When P6/mmm NdGa2(0001) on Ama2 Sr2GeSe4(010), fit 2 is calculated with r²SCAN+rVV10 with HSE06 band edges (remark: this method failed a lab check: a barrier's change between two metals on one substrate; 4f levels left out), the Schottky barrier Φn is 1.04 eV and the Schottky barrier Φp is 1.59 eV.